AgNi2GaF8 (Cmmm)
functional: r2SCAN+U
distance to the next valence band of its spin: 0.50 eV

Li5Cr2V3O10 (P-1)
functional: r2SCAN+U
distance to the next valence band of its spin: 0.00 eV

Pr2Mn3Sb4S12 (P-1)
functional: r2SCAN meta-GGA
distance to the next valence band of its spin: 0.06 eV

BaFeBr4 (I4122)
functional: r2SCAN+U+rVV10
distance to the next valence band of its spin: 0.72 eV

Mg6ZnFeO8 (P4/mmm)
functional: r2SCAN+U
distance to the next valence band of its spin: 1.00 eV

Ca5MnO6 (C2/m)
functional: r2SCAN+U
distance to the next valence band of its spin: 0.01 eV

PaPuO6 (I4/m)
functional: r2SCAN meta-GGA
distance to the next valence band of its spin: 0.35 eV

LaCe3O4Br4 (Amm2)
functional: r2SCAN+rVV10
distance to the next valence band of its spin: 0.00 eV
distance to the valence top of the other spin: 2.96 eV

Ba2MnNpS5 (Cmc21)
functional: r2SCAN+rVV10
distance to the next valence band of its spin: 0.00 eV

MgPdCm2O6 (P21/c)
functional: r2SCAN meta-GGA
distance to the next valence band of its spin: 0.00 eV

Mg30MnNbO32 (P4/mmm)
functional: r2SCAN+U
distance to the next valence band of its spin: 0.00 eV
distance to the valence top of the other spin: 2.14 eV

Na2NpVO6 (C2/m)
functional: r2SCAN meta-GGA
distance to the next valence band of its spin: 0.81 eV

TlRuH2Cl8 (P-1)
functional: r2SCAN+rVV10
distance to the next valence band of its spin: 0.34 eV

Cs2Hg2MnCl4 (I4/mmm)
functional: r2SCAN+rVV10
distance to the next valence band of its spin: 0.12 eV

Eu3(BO3)2 (C2/c)
functional: r2SCAN meta-GGA
distance to the next valence band of its spin: 0.00 eV

Sr2Fe3O3S2 (Pbam)
functional: r2SCAN meta-GGA
distance to the next valence band of its spin: 0.01 eV